DFT results

When ZnAsP (P3m1) is calculated with MACE-MPA-0 (machine-learned potential), the G_Hill is 9.92 GPa, the VRH Young's modulus is 28.02 GPa, the C11 is 88.45 GPa, the C12 is 38.29 GPa, the C13 is 38.86 GPa and the C33 is 73.02 GPa.
When Hf2Ti4PtSb (Pm) is calculated with AM05 (remark: doubtful: it includes the strain energy of another functional's geometry), the ΔHf is -0.50 eV/atom.
We ran PET-MAD-S 1.6 (machine-learned potential) on MoSn3S7Te (P3m1) (remark: doubtful: it includes the strain energy of another functional's geometry) and found that its ΔHf is -0.42 eV/atom.
When Fe2RuB3 (R32) is calculated with PBEsol, the ΔHf is -0.27 eV/atom.